Task: estimate the DD-PBE0 on HSE06 geometries result for the Cr–B complex (Cr_i–B_Si) in Si (charge 0, spin 5/2, about C3v symmetry, nucleus: B with 4 Si at 2.07 to 2.17 Å and 1 Cr at 2.25 Å, part of the defect, 2.25 Å from the atom with the most spin).
Answer: isotropic ¹¹B hyperfine coupling a -4.72 MHz, axial ¹¹B hyperfine coupling b (A∥ = a + 2b) 0.73 MHz, quadrupole coupling eQVzz/h of ¹¹B -0.66 MHz and net spin on the atom (in its Voronoi cell) 0.083 electrons

Q: What does r2SCAN+rVV10 give for benzenethiol adsorbed on a-SiO2 (4.1 OH/nm²) (1.45 nm² periodic slab model) (remark: one patch of a glass that a learned potential made; the slab has a lower form)?
A: The shortest distance from the molecule's S to the surface's H is 2.16 Å, the shortest distance from the molecule's H to the surface's O is 2.23 Å and the net Bader charge of the adsorbed molecule is 0.08 e.

Q: What does r²SCAN give for W_Mo at the unstable stacking fault along the 1/2[11-1] slip path on (112) in Mo (Im-3m)?
A: The Bader charge of W (on the site nearest the fault plane) is -0.17 e, the distance from W to its nearest atom (on the site nearest the fault plane) is 2.705 Å, the Bader charge of W (far from the fault) is -0.18 e, the distance from W to its nearest atom (far from the fault) is 2.73 Å and the relaxation volume (far from the fault) is 0.3 Å³.

Task: estimate the HSE06 on r2SCAN geometries result for an O atom (neighbours Ga at 1.88 Å (which has 4 O), Zn at 1.95 Å (4 O), Zn at 2.13 Å (5 O), Zn at 2.25 Å (5 O); 2.31 Å from the defect) at interstitial H (charge 0; as H on metal; nearest metals Zn at 1.7 Å, Ga at 2.8 Å, Ga at 2.8 Å, Zn at 3.0 Å and Zn at 3.1 Å) in amorphous mixed oxide of indium, gallium and zinc in the atomic proportions 1:3:2 (remark: a learned potential made the glass; the structure isn't a minimum in HSE06; this form is never the stable one in HSE06).
Answer: net s spin on the atom (in its PAW sphere) 0.007 electrons and net p spin on the atom (in its PAW sphere) 0.137 electrons

Task: estimate the RPBE result for the Ni-rich antiphase boundary on (1 1 1) with displacement vector 1/2[1 0 0] in fluorite NiSi2 (remark: not checked against measurements).
Answer: antiphase boundary energy (at the chemical potential of elemental Si) 1.194 J/m²

Q: What does ωB97M-V//r2SCAN+rVV10 give for the reaction [I]* + HfCp(NMe2)3 → NMe2* + [I]Hf(C5H5)(NMe2)2 (HfCp(NMe2)3 = (cyclopentadienyl)tris(dimethylamido)hafnium) at a full inhibitor layer of iodoethane (bound by EtI → C2H5* + I*; 1.7 per nm²) on a-HfO2 (6.7 OH/nm²) (1.19 nm² periodic slab model) (remark: not checked against measurements; one patch of a glass that a learned potential made; other bonds change too)?
A: The reaction energy (from the separated reactants to the separated products) is -0.85 eV.

Task: estimate the optB88-vdW//rev-vdW-DF2 result for the reaction SiO* → O* + Si* on Co/Si-terminated CoSi(100) (remark: not checked against measurements).
Answer: reaction energy (each species adsorbed separately) 0.46 eV

Q: What does ωB97M(2)//PBE0-D3(BJ) give for the gas-phase reaction Sr(iPr-amd)2 + H2O → Sr(OH)(iPr-amd) + HiPr-amd (iPr-amd: N,N'-diisopropylacetamidinato) (remark: not checked against measurements; the saddle lies below the separated products; the reactants first form a complex; the barrier from the reactants' complex may be much higher)?
A: The activation enthalpy at 298 K (one step, from separated reactants) is -72.7 kJ/mol.